compound	method	reaction enthalpy at 298 K [kJ/mol]
gas-phase reaction CH3CHNCH3 → CH3CHN + CH3	optB88-vdW//PBE0-D3(BJ)	303.2